First-principles data

| Formula | Symmetry | Theory | Remark | K_0 [GPa] |
|---|---|---|---|---|
| MnP-type PdSi | Pnma | HSE06 | - | 167 |
| ordered Cd0.75Mg0.25Se | R3m | PET-MAD-S 1.6 (machine-learned potential) | - | 48 |
| TiNi2Pt | P4/mmm | SevenNet-0 (machine-learned potential) | - | 179 |
| TaMo3Pt2Co2 | Fmm2 | PET-OMat-S (machine-learned potential) | - | 233 |
| CsAg2AuS2 | C2/c | MACE-MPA-0 (machine-learned potential) | - | 14 |
| Co3Pd5 | P4/mmm | MEAM (force field) | - | 260 |
| CoTiO3 | Pnma | PET-OMat-S (machine-learned potential) | - | 192 |
| ScAl6BN8 | P3m1 | PBEsol | - | 198 |
| Ti5Cr | Cmmm | MACE-MPA-0 (machine-learned potential) | - | 126 |
| Mn5Ni7 | Cmmm | PBEsol | doubtful | 180 |
| SiAs | R3m | rVV10 | - | 38 |
| Co2NiSn | P4/mmm | PBEsol | doubtful: it relaxed to a cell whose proportions differ from the given one's by over 8% | 196 |